Simulation summary

Formula & System & Method & Remark & Hf 4f7/2 binding energy (referenced to the vacuum level of the adsorbate-free surface, calibrated to one measured line) [eV] \\
\hline
amorphous HfO2 with 6.7 OH per nm² & surface Hf atom (bonded to 6 O, and to F of the adsorbate; 3.3 Å below the adsorbate-free surface's top heavy atom) beside intact adsorbed SF4, coverage 0.84 per nm² & PBEsol ΔSCF on r²SCAN+rVV10 geometries & its lab check passed, but had no case like this; one small patch, and a learned potential made the glass; its calibration, in a metal, may not carry over; less sure for a transition metal in a compound & 20.52 \\